| crystal | symmetry | system | theory | remark | result |
|---|---|---|---|---|---|
| monoclinic ordered In₀.₁₂₅Al₀.₈₇₅P₀.₇₅As₀.₂₅ | Cm, No. 8 | S-for-As substitution (site 1 of 2), 1 in 4 | r²SCAN | doubtful | total spin magnetic moment of the cell 0.334 Bohr magnetons; highest spin magnetic moment among all atomic sites 0.013 Bohr magnetons |
| Te4O9 | R-3 | As substituting for Te (6-fold site), 1 in 8 | r²SCAN | doubtful | total spin magnetic moment of the cell 1 Bohr magnetons |
| zinc-blende BeS | F-43m | Ge substituting for S, 1 in 27 | PBEsol+SOC | - | total spin magnetic moment of the cell 1.983 Bohr magnetons; highest spin magnetic moment among all atomic sites 0.555 Bohr magnetons; maximum absolute m_orb over all atomic sites 0.030 Bohr magnetons |
| monoclinic GeSb₄S₇ | P2₁/m, No. 11 | P-for-S substitution (site 6 of 7), 1 in 28 | optB88-vdW | doubtful: the moment doesn't fit the electron count, so bands are partly filled on this k-mesh | total spin magnetic moment of the cell 0.684 Bohr magnetons; highest spin magnetic moment among all atomic sites 0.086 Bohr magnetons |
| rhombohedral Al₆C₃N₂ | R3̄m, No. 166 | Ir-for-Al substitution (next to 1 N), 1 in 24 | r²SCAN+D3(BJ)-ATM | doubtful: the moment doesn't fit the electron count, so bands are partly filled on this k-mesh | total spin magnetic moment of the cell 0.995 Bohr magnetons; highest spin magnetic moment among all atomic sites 0.312 Bohr magnetons |
| monoclinic NbOCl₂Br | C2, No. 5 | Te-for-Br substitution, 1 in 6 | r²SCAN+D3(BJ)-ATM | - | total spin magnetic moment of the cell 1 Bohr magnetons; highest spin magnetic moment among all atomic sites 0.549 Bohr magnetons |
| sillimanite (Al₂SiO₅) | - | Fe-for-Si substitution, 1 in 4 | r²SCAN+rVV10 | - | total spin magnetic moment of the cell 4 Bohr magnetons; highest spin magnetic moment among all atomic sites 2.972 Bohr magnetons |
| tetragonal Na₂CrO₄ | I4̄2m, No. 121 | neutral antisite Cr on the Na sublattice, 28-atom cell | PBEsol+SOC | - | total spin magnetic moment of the cell 4.998 Bohr magnetons; highest spin magnetic moment among all atomic sites 2.965 Bohr magnetons; maximum absolute m_orb over all atomic sites 0.026 Bohr magnetons |
| chalcopyrite ZnSnAs2 | I-42d | Co substituting for Zn, 1 in 10 | r²SCAN | - | total spin magnetic moment of the cell 3 Bohr magnetons; highest spin magnetic moment among all atomic sites 2.192 Bohr magnetons |
| ZnGaAlS4 | I-4 | Tl substituting for Zn, 1 in 5 | LDA | - | total spin magnetic moment of the cell 0.947 Bohr magnetons; highest spin magnetic moment among all atomic sites 0.158 Bohr magnetons |
| monoclinic ordered In₀.₅Al₀.₅As₀.₂₅Sb₀.₇₅ | Pm, No. 6 | neutral In vacancy defect (next to 4 Sb), 32-atom cell | r²SCAN+rVV10 | - | total spin magnetic moment of the cell 1 Bohr magnetons; highest spin magnetic moment among all atomic sites 0.188 Bohr magnetons |
| PNO | Cc | F substituting for O, 1 in 12 | EV93 | - | total spin magnetic moment of the cell 1.002 Bohr magnetons; highest spin magnetic moment among all atomic sites 0.295 Bohr magnetons |
| delafossite YCuO2 | R-3m | Co substituting for Cu, 1 in 7 | PBEsol+SOC | - | total spin magnetic moment of the cell 1.996 Bohr magnetons; highest spin magnetic moment among all atomic sites 1.909 Bohr magnetons; maximum absolute m_orb over all atomic sites 0.158 Bohr magnetons |
| chalcopyrite-type CuPN₂ | - | Mo-for-P substitution, 25% Mo | PBEsol+U | - | total spin magnetic moment of the cell 0.917 Bohr magnetons |
| rhombohedral Co₃Sn₂Se₂ | R3̄m, No. 166 | Te-for-Se substitution, 1 in 8 | PBEsol | doubtful: the smearing may have much effect on the result | total spin magnetic moment of the cell 3.198 Bohr magnetons; highest spin magnetic moment among all atomic sites 0.285 Bohr magnetons |
| orthorhombic ordered Cs₀.₆Li₀.₄Br | Imm2, No. 44 | neutral Li vacancy defect, 30-atom cell | N12 | - | total spin magnetic moment of the cell 1.004 Bohr magnetons; highest spin magnetic moment among all atomic sites 0.383 Bohr magnetons |